r2SCAN+D3(BJ)-ATM gives Cu4Pt5 in P1 a density of electronic states g(E) within roughly 0.4 eV on either side of the Fermi level of 0.764 states/eV per atom.